Within DFT (r2SCAN), a neutral O interstitial in LiLa2RuO6 (P21/c) (40-atom cell, from the pure elements) (remark: not the ground state) is found to have a defect formation energy of 1.65 eV. Within N12, a neutral O interstitial in SrH4O2I2 (C2/m) (27-atom cell, from the pure elements) (remark: doubtful: it includes the strain energy of another functional's geometry) is found to have a defect formation energy of 0.24 eV. Within r²SCAN+D4, a V_Al⁰ center in a sheet of NaAlP₂Se₆ (40-atom supercell, referenced to the pure elements) (remark: doubtful: it includes the strain energy of another functional's geometry) is found to have a defect formation energy of 5.34 eV. Within MACE-MPA-0 (machine-learned potential), a neutral Zr interstitial in Zr2AuZn (I4/mmm) (32-atom cell, from the pure elements) is found to have a defect formation energy of 2.59 eV. A V_In⁰ center (8-fold site) in La-Ru-In compound La₉Ru₄In₅ (I4/mmm) (36-atom supercell, referenced to the pure elements) was studied in hybrid DFT (HSE06) (remark: doubtful: it includes the strain energy of another functional's geometry), where its defect formation energy equals 2.27 eV. Within hybrid DFT (HSE06), a V_Ge⁰ center in La₂GeMoO₈ (I4̄) (48-atom supercell, referenced to the pure elements) (remark: doubtful: it includes the strain energy of another functional's geometry) is found to have a defect formation energy of 11.39 eV. Within DFT (PBEsol), a Hf_Zr⁰ center in HfZrGe₂As₂ (P4mm) (24-atom supercell, referenced to the pure elements) is found to have a defect formation energy of 0.29 eV. Within DFT (r2SCAN), a Cu_Te⁰ center (6-fold site) in calcium lanthanum copper telluride CaLaCuTe₃ (Cmcm) (36-atom supercell, referenced to the pure elements) is found to have a defect formation energy of 4.10 eV. Within PET-OMat-S (machine-learned potential), a neutral V-on-Cr antisite (next to 1 Cr and 7 V) in V13Cr3 (Amm2) (32-atom cell, Cr-rich) is found to have a defect formation energy of 0.16 eV. Within DFT (r2SCAN), a neutral Bi-on-P antisite in Ti2PBi (P63/mmc) (32-atom cell, from the pure elements) is found to have a defect formation energy of 3.50 eV. Within DFT (PBEsol), a Sn_Te⁰ center (site 6 of 7) in Sn₄Ge₄SeTe₇ (P1) (32-atom supercell, referenced to the pure elements) (remark: doubtful) is found to have a defect formation energy of 1.03 eV. Within r²SCAN+rVV10, a W_Ta⁰ center in TaWSSe₃ (P3̄m1) (36-atom supercell, referenced to the pure elements) is found to have a defect formation energy of 0.84 eV. Within DFT (r2SCAN), a neutral Zr-on-Y antisite (site 2 of 2) in Y2MnZrS6 (R3) (30-atom cell, from the pure elements) is found to have a defect formation energy of 1.79 eV. A neutral Br vacancy (site 2 of 3) in K2Li3Br5 (C2/m) (30-atom cell, from the pure elements) was studied in DFT (PBEsol), where its defect formation energy equals 4.18 eV. An Al_Y⁰ center in Y-Sc-Al compound YSc₂Al (P4/mmm) (32-atom supercell, referenced to the pure elements) was studied in DFT (r2SCAN), where its defect formation energy equals -0.18 eV. A Co_Al⁰ center (site 1 of 7) in Co-Al compound CoAl₃ (P1̄) (in the cobalt-rich limit, using a cell of 32 atoms) was studied in BLYP (remark: doubtful: it includes the strain energy of another functional's geometry), where its defect formation energy equals 0.28 eV. Within LAK, a V_Ru⁰ center in Hf-Cr-Ru-Al compound HfCrRuAl (F4̄3m) (32-atom supercell, referenced to the pure elements) (remark: doubtful: it includes the strain energy of another functional's geometry) is found to have a defect formation energy of 3.22 eV. Within MACE-MPA-0 (machine-learned potential), a neutral Co-on-Ta antisite (16-fold site) in TaCo (P63/mmc) (36-atom cell, Co-rich) is found to have a defect formation energy of 0.52 eV. A V_S⁰ center (site 2 of 3) in beryllium lanthanum chromium sulfide BeLa₃CrS₇ (P6₃) (24-atom supercell, referenced to the pure elements) was studied in r²SCAN+rVV10 (remark: not the ground state), where its defect formation energy equals 3.43 eV. Within hybrid DFT (HSE06), a neutral Ti vacancy (site 4 of 5) in Ti5V3C4 (Cm) (36-atom cell, from the pure elements) (remark: doubtful: it includes the strain energy of another functional's geometry) is found to have a defect formation energy of 4.83 eV. An Oᵢ⁰ center in barium scandium hafnium oxide Ba₂ScHfO₆ (Fm3̄m) (30-atom supercell, referenced to the pure elements) was studied in SevenNet-0 (machine-learned potential), where its defect formation energy equals 0.89 eV. A neutral C interstitial in Au8CuSn2 (Immm) (33-atom cell, from the pure elements) was studied in DFT (r2SCAN), where its defect formation energy equals 3.35 eV. A neutral P vacancy (site 2 of 2) in Al6P2AsSb3 (P3m1) (48-atom cell, from the pure elements) was studied in hybrid DFT (HSE06) (remark: doubtful: it includes the strain energy of another functional's geometry), where its defect formation energy equals 4.09 eV. Within vdW-DF3-opt2, an Y_Sn⁰ center (site 2 of 2) in Y-Sn-Bi compound Y₈Sn₅Bi (I4̄) (28-atom supercell, referenced to the pure elements) (remark: doubtful: it includes the strain energy of another functional's geometry) is found to have a defect formation energy of 3.71 eV.